DFT results

wurtzite AlN in P6_3mc, S dopant on a N site next to a S dopant on a N site, charge -1, spin 1/2, about Cs symmetry, nucleus: Al with 4 N at 1.86 to 1.89 Å, 4.96 Å from the atom with the most spin, mean of 2 alike
functional: HSE06 hybrid DFT
remark: the isotropic part lacks core polarization
²⁷Al Fermi contact coupling A_iso: 32.9 MHz
²⁷Al anisotropic hyperfine constant b (A∥ = a + 2b): 1.49 MHz

α-Al2O3 in R-3c, Cr on Al's site, charge -2, spin 5/2, about C3 symmetry, nucleus: Al with 6 O at 1.80 to 2.10 Å, 2.87 Å from the atom with the most spin, mean of 3 alike
functional: PBEsol on HSE06 geometries
remark: the isotropic part lacks core polarization
²⁷Al Fermi contact coupling A_iso: 1.32 MHz
²⁷Al anisotropic hyperfine constant b (A∥ = a + 2b): 0.79 MHz